Calculations on a surface Ir atom (bonded to 9 Ir, and to C of the adsorbate; 1.1 Å below the adsorbate-free surface's top heavy atom) beside intact adsorbed RuCp2 on Ir(111) with one fcc-bound O atom per four top-layer Ir atoms (2×2 periodicity) (coverage 0.98 per nm²) with PBEsol ΔSCF on r²SCAN+rVV10 geometries (remark: its lab check passed, but had no case like this; partly dissociated, with a bond stretched by over 18%) yield a core-level Ir 4f7/2 binding energy (from the Fermi level, calibrated to one measured line) of 60.49 eV and a core-level Ir 4f7/2 binding-energy shift (relative to the substrate's own line) of -0.32 eV.